First-principles data

C4H12Br4FeP (space group F-43m, No. 216), at 1.5 GPa / HSE06+D3 / volume 13.7 Å³/atom
C12H11Cl3CoN6 (space group P-1, No. 2), at 2 GPa / r2SCAN+D3(BJ) / change in volume -10.43 %
cubic perovskite CsMgF3, started as I4/mcm / DFT (r2SCAN) / energy relative to the Pm-3m structure 0.00 meV/atom
Cu2GeSe3 (space group Cm, No. 8) / MACE-MPA-0 (machine-learned potential) / bulk modulus 52 GPa